Computed values

| formula | symmetry | system | functional | remark | result |
|---|---|---|---|---|---|
| cubic ordered In0.25Al0.75As | P-43m | -1.6% uniaxial strain along [001] | PBEsol | without LO-TO splitting | highest Γ-point phonon frequency 363 cm^-1 |
| ilmenite-type NaMnCl3 | - | - | r²SCAN | - | net magnetization 1.00 μB per atom |